Simulation summary

amorphous 38.9Ta2O5–61.1ZrO2 (mol%) was studied in r2SCAN with HSE06's shift (remark: a learned potential made the glass), where its calculated optical band gap E_g from the Tauc plot equals 4.696 eV and its refractive index at 633 nm equals 2.189.
Within r2SCAN with HSE06's shift, amorphous 43.9Nb2O5–56.1TiO2 (mol%) (remark: a learned potential made the glass) is found to have a calculated optical band gap E_g from the Tauc plot of 4.127 eV and a refractive index at 633 nm of 2.298.
amorphous 65.4HfO2–15.4La2O3–12.8Nb2O5–6.4ZrO2 (mol%) was studied in r2SCAN with HSE06's shift (remark: a learned potential made the glass), where its calculated optical band gap E_g from the Tauc plot equals 4.549 eV and its refractive index at 633 nm equals 2.059.
amorphous Al0.5Si0.5O1.105N0.43 was studied in r2SCAN with HSE06's shift (remark: a learned potential made the glass), where its calculated optical band gap E_g from the Tauc plot equals 5.508 eV and its refractive index at 633 nm equals 1.727.
Within r2SCAN with HSE06's shift, amorphous Si0.6Al0.4O1.075N0.483 (remark: a learned potential made the glass) is found to have a calculated optical band gap E_g from the Tauc plot of 5.347 eV and a refractive index at 633 nm of 1.733.
Within r2SCAN with HSE06's shift, amorphous Ge28Se46Te26 (remark: a learned potential made the glass; this method failed a lab check: Tauc gap, between like materials) is found to have a calculated optical band gap E_g from the Tauc plot of 1.084 eV.
amorphous 50SiO2–30SrO–20TiO2 (mol%) was studied in r2SCAN with HSE06's shift (remark: a learned potential made the glass), where its calculated optical band gap E_g from the Tauc plot equals 4.702 eV and its refractive index at 633 nm equals 1.700.
amorphous 42.9Al2O3–28.6HfO2–28.6SiO2 (mol%) was studied in r2SCAN with HSE06's shift (remark: a learned potential made the glass), where its calculated optical band gap E_g from the Tauc plot equals 6.023 eV and its refractive index at 633 nm equals 1.725.
Within r2SCAN with HSE06's shift, amorphous Si25Ge23Te52 (remark: a learned potential made the glass; this method failed a lab check: Tauc gap, between like materials) is found to have a calculated optical band gap E_g from the Tauc plot of 0.822 eV.
Within r2SCAN with HSE06's shift, amorphous 25.8La2O3–45.3HfO2–28.9TiO2 (mol%) (remark: a learned potential made the glass) is found to have a calculated optical band gap E_g from the Tauc plot of 4.600 eV and a refractive index at 633 nm of 2.103.
amorphous 26.6Ta2O5–46.8HfO2–26.6SiO2 (mol%) was studied in r2SCAN with HSE06's shift (remark: a learned potential made the glass), where its calculated optical band gap E_g from the Tauc plot equals 4.888 eV and its refractive index at 633 nm equals 1.949.
amorphous Ge29As12Te59 was studied in r2SCAN with HSE06's shift (remark: a learned potential made the glass; this method failed a lab check: Tauc gap, between like materials), where its calculated optical band gap E_g from the Tauc plot equals 0.716 eV.
Within r2SCAN with HSE06's shift, amorphous 41.8In2O3–38.8SiO2–7.5Ga2O3–11.9WO3 (mol%) (remark: a learned potential made the glass) is found to have a calculated optical band gap E_g from the Tauc plot of 3.589 eV and a refractive index at 633 nm of 1.878.
Within r2SCAN with HSE06's shift, amorphous Si0.61Al0.27B0.12O1.451N0.236 (remark: a learned potential made the glass) is found to have a calculated optical band gap E_g from the Tauc plot of 6.165 eV and a refractive index at 633 nm of 1.572.
Within r2SCAN with HSE06's shift, amorphous Si0.6Mg0.4O0.625N0.65 (remark: a learned potential made the glass) is found to have a calculated optical band gap E_g from the Tauc plot of 4.704 eV and a refractive index at 633 nm of 1.818.
Within r2SCAN with HSE06's shift, amorphous 91.3HfO2–8.7Nb2O5 (mol%) (remark: a learned potential made the glass) is found to have a calculated optical band gap E_g from the Tauc plot of 4.369 eV and a refractive index at 633 nm of 2.131.